Simulation summary

the aqueous equilibrium [Zn(C3H4N2)(H2O)5]²⁺ + C3H4N2 ⇌ [Zn(C3H4N2)2(H2O)4]²⁺ + H2O, ligand, in any protonation state: imidazole by r2SCAN-D4/SMD//B3LYP-D4 with 12 explicit outer waters (remark: the same calculation in ωB97M-V/SMD missed its lab check; the method's mean absolute error on like measurements is 1.9 log units) -> log stability constant (log₁₀ K) at 25 °C 3.0
aqueous complex formation ([Ru(H2O)6]^2+ + C2H8N2 = [Ru(C2H8N2)(H2O)4]^2+ + 2 H2O), ligand, in any protonation state: ethylenediamine by r2SCAN-D4/SMD//B3LYP-D4 with no outer waters (remark: the same calculation in ωB97M-V/SMD missed its lab check; the method's mean absolute error on like measurements is 8.8 log units) -> log stability constant (log₁₀ K) at 25 °C 24.4
aqueous complex formation ([Zn(H2O)6]^2+ + SO3^2- = [Zn(SO3)(H2O)5] + H2O), ligand, in any protonation state: sulfite by ωB97M-V/SMD//B3LYP-D4 with 12 explicit outer waters (remark: this method missed its lab check; the method's mean absolute error on like measurements is 1.8 log units) -> log stability constant (log₁₀ K) at 25 °C 5.9, standard reaction Gibbs energy at 25 °C -33.5 kJ/mol
ligand-exchange reaction [Cu(NH3)(H2O)2]⁺ + NH3 → [Cu(NH3)2]⁺ + 2 H2O in aqueous solution by ωB97M-V/SMD//B3LYP-D4 with no outer waters (remark: this method missed its lab check; the method's mean absolute error on like measurements is 8.1 log units) -> log stability constant (log₁₀ K) at 25 °C 8.4, standard reaction Gibbs energy at 25 °C -47.8 kJ/mol
equilibrium [FeF3(H2O)3](aq) + F⁻(aq) ⇌ [FeF4(H2O)2]⁻(aq) + H2O by PBE0-D3(BJ)/SMD//B3LYP-D4 with 12 explicit outer waters (remark: the same calculation in ωB97M-V/SMD missed its lab check; the method's mean absolute error on like measurements is 2.2 log units) -> log stability constant (log₁₀ K) at 25 °C 1.5
the aqueous equilibrium [Au(H2O)4]³⁺ + C2H3O2⁻ ⇌ [Au(C2H3O2)(H2O)3]²⁺ + H2O, ligand, in any protonation state: acetate by PBE0-D3(BJ)/SMD//B3LYP-D4 with 12 explicit outer waters (remark: the same calculation in ωB97M-V/SMD missed its lab check; the method's mean absolute error on like measurements is 2.2 log units) -> log stability constant (log₁₀ K) at 25 °C 5.3
the aqueous equilibrium [In(H2O)6]³⁺ + CH5N ⇌ [In(CH5N)(H2O)5]³⁺ + H2O, ligand, in any protonation state: methylamine by DLPNO-CCSD(T)/CBS//B3LYP-D4 plus ωB97M-V/SMD solvation with no outer waters (remark: the same calculation in ωB97M-V/SMD missed its lab check; the method's mean absolute error on like measurements is 9.5 log units) -> log stability constant (log₁₀ K) at 25 °C 7.2
[Hg(H2O)6]^2+ + C3H4N2 <=> [Hg(C3H4N2)(H2O)5]^2+ + H2O (aqueous), ligand, in any protonation state: pyrazole by LC-ωPBE-D3(BJ)/SMD//B3LYP-D4 with no outer waters (remark: the same calculation in ωB97M-V/SMD missed its lab check; the method's mean absolute error on like measurements is 8.8 log units) -> log stability constant (log₁₀ K) at 25 °C 6.3